DFT results

[r2SCAN] Ca3 Pd4 Y1 [P4/mmm]: ρλ along the worst axis = 21.9 ×10⁻¹⁶ Ω m²
[r2SCAN] CuAg12In3 [P4/mmm]: average Bader volume of Cu = 13.6 Å3, average Bader volume of Ag = 17.9 Å3, average Bader volume of In = 18.3 Å3